Calculations on the reaction O-[C4H12NSi]* + HfCl4 → O-HfCl3* + [C4H12NSi]Cl at a full inhibitor layer of bis(dimethylamino)dimethylsilane (bound by SiMe2(NMe2)2 + H* → SiC4H12N* + C2H7N; 3.1 per nm²), less one molecule per cell, on amorphous Ta2O5 surface with an OH density of 4.7 nm⁻² (surface cell area 1.27 nm²) with rev-vdW-DF2//r²SCAN+rVV10 (remark: not checked against measurements; one patch of a glass that a learned potential made; the slab has a lower form) yield an apparent barrier (transition state vs. separated reactants) of 0.95 eV and a reaction energy to the adsorbed products, relative to the separated reactants of -0.36 eV. Calculations on the reaction Si-N + H2 → Si-H + H-N of one molecule with one Si-N bond in a-SiBCN (8 at.% H, Si28B24N54C8H10 supercell) (at one representative 1.77 Å Si–N bond, attacked Si coordinated by 4 N, leaving N by 1 B and 2 Si at 110° and 130° to that bond) with PBE0-D3(BJ) on r²SCAN+rVV10 geometries (remark: barely checked against measurements; the glass is a bond-switching model; this glass's gap and easiest reactions may be those of defects; probably about 0.2 eV too low, to judge by coupled cluster on molecules; the highest of 2 saddles; the attacked bond doesn't fully break) yield an E(TS) − E(free molecule) − E(empty glass) of 2.51 eV and a reaction barrier measured from the molecule's most stable state beside the bond of 2.71 eV. With r²SCAN+rVV10, we obtain for the reaction [C2H3O2]* + Hf(NEtMe)4 → NEtMe* + [C2H3O2]Hf(NEtMe)3 (Hf(NEtMe)4 = tetrakis(ethylmethylamido)hafnium) at a full inhibitor layer of acetic acid (bound by AcOH + OH* → C2H3O2* + H2O; 3.4 per nm²), less one molecule per cell, on amorphous SiO2 with 4.1 OH per nm² (1.45 nm² cell) (remark: not checked against measurements; from a constrained structure, not a true saddle; one patch of a glass that a learned potential made; the slab has a lower form) an apparent barrier (transition state vs. separated reactants) of -0.36 eV and a barrier height measured from the adsorbed state of 0.61 eV. Calculations on the reaction Hf(MeCp)2Me2 → C14H19Hf* + H* (by C-H scission; Hf(MeCp)2Me2 = dimethylbis(methylcyclopentadienyl)hafnium) at a full inhibitor layer of aniline (bound by aniline → C6H6N* + ½ H2; 2.0 per nm²) on clean W(110) (surface cell area 1.48 nm²) with optB88-vdW//r²SCAN+rVV10 (remark: not checked against measurements; an unconfirmed saddle) yield an apparent barrier (transition state vs. separated reactants) of 0.00 eV, a barrier height measured from the adsorbed state of 1.17 eV and an ETS(inhibited) − ETS(uninhibited), each at its best site of 1.66 eV. Calculations on the reaction MoCl5 → MoCl4* + Cl* at a full inhibitor layer of benzotriazole (bound by benzotriazole + OH* → C6H4N3* + H2O; 3.6 per nm²), less one molecule per cell, on amorphous Al2O3 surface with an OH density of 7.2 nm⁻² (surface cell area 1.11 nm²) with rev-vdW-DF2//r²SCAN+rVV10 (remark: not checked against measurements; an unconfirmed saddle; one patch of a glass that a learned potential made; the slab has a lower form) yield an apparent barrier (transition state vs. separated reactants) of -0.34 eV, a barrier height measured from the adsorbed state of 1.01 eV and an ETS(inhibited) − ETS(uninhibited), each at its best site of 1.08 eV. With optB88-vdW//r²SCAN+rVV10, we obtain for the reaction [C4H9S]* + AlMe2(OiPr) → Me* + [C4H9S]AlMe(OiPr) (AlMe2(OiPr) = isopropoxodimethylaluminium) at a full inhibitor layer of butanethiol (bound by BuSH → C4H9S* + ½ H2; 6.1 per nm²) on clean Cu(111) (surface cell area 1.48 nm²) (remark: not checked against measurements; from a constrained structure, not a true saddle) an apparent barrier (transition state vs. separated reactants) of 3.22 eV and a barrier height measured from the adsorbed state of 3.76 eV. Calculations on the reaction Ru(dmbd)(CO)3 → C9H9O3Ru* + H* (by C-H scission; Ru(dmbd)(CO)3 = tricarbonyl(2,3-dimethylbutadiene)ruthenium) at a full inhibitor layer of butanal (bound by butanal → C4H7O* + ½ H2; 3.8 per nm²), less one molecule per cell, on clean Ru(0001) (surface cell area 1.57 nm²) with rev-vdW-DF2//r²SCAN+rVV10 (remark: not checked against measurements) yield an apparent barrier (transition state vs. separated reactants) of 0.19 eV, a barrier height measured from the adsorbed state of 0.89 eV, an ETS(inhibited) − ETS(uninhibited), each at its best site of 3.37 eV and a reaction energy to the adsorbed products, relative to the separated reactants of -0.49 eV. Calculations on the reaction Si-O + H2 → Si-H + H-O of one molecule with one Si-O bond in Si36O75H6 model of amorphous SiO2 with a 1:6 OH-to-Si ratio (a single 1.63 Å bond, picked for its low product energy, between the attacked Si (bound to 4 O) and the leaving O (bound to 2 Si, bond angle 125°)) with r²SCAN on r²SCAN+rVV10 geometries (remark: barely checked against measurements; the glass is a bond-switching model; probably about 0.2 eV too low, to judge by coupled cluster on molecules) yield an E(TS) − E(free molecule) − E(empty glass) of 2.61 eV and a reaction barrier measured from the molecule's most stable state beside the bond of 2.32 eV. With HSE06-D3(BJ)//r²SCAN+rVV10, we obtain for the reaction [C3H7O]* + HfCp(NMe2)3 → NMe2* + [C3H7O]Hf(C5H5)(NMe2)2 (HfCp(NMe2)3 = (cyclopentadienyl)tris(dimethylamido)hafnium) at a full inhibitor layer of isopropanol (bound by iPrOH + OH* → C3H7O* + H2O; 5.0 per nm²), less one molecule per cell, on amorphous HfO2 surface with an OH density of 6.7 nm⁻² (surface cell area 1.19 nm²) (remark: not checked against measurements; from a constrained structure, not a true saddle; one patch of a glass that a learned potential made) an apparent barrier (transition state vs. separated reactants) of 3.61 eV and a barrier height measured from the adsorbed state of 4.36 eV. Calculations on the reaction [C6H4N3]* + MoO2Cl2 → Cl* + [C6H4N3]MoO2Cl at a full inhibitor layer of benzotriazole (bound by benzotriazole + NH2* → C6H4N3* + NH3; 3.4 per nm²), less one molecule per cell, on a-Si3N4 surface bearing 4.3 NH2 groups and 4.3 NH groups per nm² (surface cell area 1.16 nm²) with r²SCAN+rVV10 (remark: not checked against measurements; from a constrained structure, not a true saddle; its edge-sharing tetrahedra may be unusually reactive; one patch of a glass that a learned potential made; the slab has a lower form) yield an apparent barrier (transition state vs. separated reactants) of -0.03 eV and a barrier height measured from the adsorbed state of 1.18 eV. Calculations on the reaction Si-[C3H9Si]* + Hf(NMe2)4 → Si-Hf(NMe2)3* + [C3H9Si]NMe2* (Hf(NMe2)4 = tetrakis(dimethylamido)hafnium) at a full inhibitor layer of (dimethylamino)trimethylsilane (bound by SiMe3(NMe2) → SiC3H9* + C2H6N*; 1.3 per nm²) on bare TiSi2(001) in the C54 phase (surface cell area 1.57 nm²) with optB88-vdW//r²SCAN+rVV10 (remark: not checked against measurements; other bonds change too; the slab has a lower form) yield an apparent barrier (transition state vs. separated reactants) of 1.00 eV, a barrier height measured from the adsorbed state of 1.92 eV and a reaction energy to the adsorbed products, relative to the separated reactants of -0.81 eV. Calculations on the reaction Si-O + H2 → Si-H + H-O of one molecule with one Si-O bond in B- and P-doped silica glass with B:P:Si = 3:2:14 (simulated as Si28B6P4O75) (3 typical bonds, averaged) with PBE0-D3(BJ) on r²SCAN+rVV10 geometries (remark: barely checked against measurements; the glass is a bond-switching model; probably about 0.2 eV too low, to judge by coupled cluster on molecules; at some sites a higher saddle may lie on the way) yield an E(TS) − E(free molecule) − E(empty glass) of 2.59 eV and a reaction barrier measured from the molecule's most stable state beside the bond of 2.54 eV. With PBE0-D3(BJ) on r²SCAN+rVV10 geometries, we obtain for the reaction Si-H + HF → Si-F + H2 of one molecule with one Si-H bond in amorphous hydrogenated silicon with 10 at.% hydrogen content (simulated as H12Si108) (at one 1.5 Å bond picked for a low product, with the attacked Si bonded to 1 H and 3 Si, and the leaving H to 1 Si) (remark: barely checked against measurements; a learned potential made the glass; some cells of the glass have a lower form; probably about 0.2 eV too low, to judge by coupled cluster on molecules) an E(TS) − E(free molecule) − E(empty glass) of 1.31 eV. Calculations on the reaction Si-O + H2O → Si-OH + H-O of one molecule with one Si-O bond in amorphous Si4O5N2 (at one 1.64 Å bond picked for a low transition state, with the attacked Si bonded to 3 O and 1 N, and the leaving O to 2 Si at an angle of 94° to the bond) with rev-vdW-DF2 on r²SCAN+rVV10 geometries (remark: barely checked against measurements; a learned potential made the glass; probably about 0.2 eV too low, to judge by coupled cluster on molecules) yield an E(TS) − E(free molecule) − E(empty glass) of 0.19 eV and a reaction barrier measured from the molecule's most stable state beside the bond of 0.70 eV. With rev-vdW-DF2//r²SCAN+rVV10, we obtain for the reaction [C6H6N]* + Ru(PhEt)(Et-chd) → [C6H6N]Ru(PhEt)* + Et-chd (Ru(PhEt)(Et-chd) = (1-ethyl-1,4-cyclohexadiene)(ethylbenzene)ruthenium) at a full inhibitor layer of aniline (bound by aniline → C6H6N* + ½ H2; 4.5 per nm²), less one molecule per cell, on bare TiN(100) (1.78 nm² cell) (remark: not checked against measurements; from a constrained structure, not a true saddle) an apparent barrier (transition state vs. separated reactants) of 1.86 eV. With ωB97M-V//r²SCAN+rVV10 with a CCSD(T) cluster correction, we obtain for the reaction Ge-H* + SiH3Me → Ge-SiH2Me* + H2 (SiH3Me = methylsilane) on Si0.5Ge0.5(100)-(2×1), with one H on each dimer atom (1.22 nm² cell) (remark: r2SCAN+rVV10 missed its lab check on barriers; one random arrangement of the alloy) an apparent barrier (transition state vs. separated reactants) of 2.02 eV. With HSE06-D3(BJ)//r²SCAN+rVV10, we obtain for the reaction O-H* + MoO2Cl2 → O-MoO2Cl* + HCl at a full inhibitor layer of butanethiol (bound by BuSH + OH* → C4H9S* + H2O; 4.1 per nm²), less one molecule per cell, on a-MoO3 with 4.1 OH/nm² (Mo native oxide model) (surface cell area 1.46 nm²) (remark: not checked against measurements; one patch of a glass that a learned potential made) an apparent barrier (transition state vs. separated reactants) of -0.08 eV, a barrier height measured from the adsorbed state of 0.96 eV, an ETS(inhibited) − ETS(uninhibited), each at its best site of -0.34 eV, a reaction energy to the adsorbed products, relative to the separated reactants of -0.08 eV and a reaction energy from the separated reactants to the separated products of 0.16 eV. With RPBE//r²SCAN+rVV10, we obtain for the reaction C4H10O3P* + H2O → BuPO3H2 + OH* at a full inhibitor layer of butylphosphonic acid (bound by BuPO3H2 → PC4H10O3* + ½ H2; 5.9 per nm²) on clean Mo(110) (surface cell area 1.54 nm²) (remark: r2SCAN+rVV10 missed its lab check on layers' densities and losses; a higher saddle may lie on the way) an apparent barrier (transition state vs. separated reactants) of 1.40 eV. With PBE0-D3(BJ) on r²SCAN+rVV10 geometries, we obtain for the reaction Si-O + H2O → Si-OH + H-O of one molecule with one Si-O bond in amorphous ZrSiO4 (at one 1.67 Å bond picked for a low transition state, with the attacked Si bonded to 4 O, and the leaving O to 1 Si and 2 Zr at angles of 98° and 105° to the bond) (remark: barely checked against measurements; a learned potential made the glass; probably about 0.2 eV too low, to judge by coupled cluster on molecules; the search is unsure in glasses with a metal) an E(TS) − E(free molecule) − E(empty glass) of 0.03 eV. Calculations on the reaction Si-N + NH3 → Si-NH2 + H-N of one molecule with one Si-N bond in Hf2Si2O5N2 glass (a single 1.69 Å bond taken as typical, Si under attack has 2 Si–O and 2 Si–N bonds, leaving N bridges 3 Si with angles of 120° and 151° to the attacked bond) with r²SCAN+rVV10 (remark: barely checked against measurements; a learned potential made the glass; other bonds change too; probably about 0.2 eV too low, to judge by coupled cluster on molecules; the search is unsure in glasses with a metal; the attacked bond doesn't fully break) yield an E(TS) − E(free molecule) − E(empty glass) of 2.22 eV. Calculations on the reaction Si-C + H2 → Si-H + H-C of one molecule with one Si-C bond in bridged organosilica glass (SiCOH) with 25% CH2 and 75% O bridges (simulated as Si32C16O48H32) (single typical site: bond length 1.86 Å, Si under attack with 2 O and 2 C neighbors, departing C with 2 H and 2 Si neighbors and angles to the bond of 107°, 110° and 115°) with rev-vdW-DF2 on r²SCAN+rVV10 geometries (remark: barely checked against measurements; the glass is a bond-switching model; other bonds change too; probably about 0.2 eV too low, to judge by coupled cluster on molecules) yield an E(TS) − E(free molecule) − E(empty glass) of 2.92 eV and a reaction barrier measured from the molecule's most stable state beside the bond of 2.94 eV. Calculations on the reaction Si-H* + MoCl5 → Si-Cl* + MoHCl4 at a full inhibitor layer of butylphosphonic acid (bound by BuPO3H2 + H* → PC4H10O3* + H2; 5.1 per nm²) on dimerized Si(100)-(2×1) surface saturated with one H atom per dimer atom (surface cell area 1.18 nm²) with r²SCAN+rVV10 (remark: not checked against measurements; a surface atom is drawn up, over an unknown barrier; from a constrained structure, not a true saddle; other bonds change too) yield an apparent barrier (transition state vs. separated reactants) of 2.27 eV, a barrier height measured from the adsorbed state of 2.91 eV and an ETS(inhibited) − ETS(uninhibited), each at its best site of 2.32 eV. Calculations on the reaction Si-C + NH3 → Si-NH2 + H-C of one molecule with one Si-C bond in hydrogenated amorphous silicon carbonitride (SiCN:H) with 39% H (modelled as Si36N22C28H54) (at one 1.85 Å bond picked as typical, with the attacked Si bonded to 1 H, 1 N and 2 C, and the leaving C to 1 H and 3 Si at angles of 106°, 110° and 116° to the bond) with rev-vdW-DF2 on r²SCAN+rVV10 geometries (remark: barely checked against measurements; the glass is a bond-switching model; other bonds change too; probably about 0.2 eV too low, to judge by coupled cluster on molecules) yield an E(TS) − E(free molecule) − E(empty glass) of 2.85 eV and a reaction barrier measured from the molecule's most stable state beside the bond of 3.16 eV. With optB88-vdW//r²SCAN+rVV10, we obtain for the reaction O-H* + Ru(EtCp)2 → O-Ru(EtCp)* + EtCpH (Ru(EtCp)2 = bis(ethylcyclopentadienyl)ruthenium) at a full inhibitor layer of trimethoxy(propyl)silane (bound by Si(nPr)(OMe)3 + H* → SiC5H13O2* + CH4O; 2.0 per nm²), less one molecule per cell, on amorphous TiO2 surface with an OH density of 4.1 nm⁻² (surface cell area 1.46 nm²) (remark: not checked against measurements; one patch of a glass that a learned potential made) an apparent barrier (transition state vs. separated reactants) of 0.40 eV, a barrier height measured from the adsorbed state of 1.60 eV, an ETS(inhibited) − ETS(uninhibited), each at its best site of 0.37 eV, a reaction energy to the adsorbed products, relative to the separated reactants of -0.61 eV and a reaction energy from the separated reactants to the separated products of 1.38 eV.